Calculated properties

crystal	case	theory	remark	ΔHf [eV atom⁻¹]
ZrTiBr2	isolated sheet	r²SCAN	doubtful: it includes the strain energy of another functional's geometry	-1.04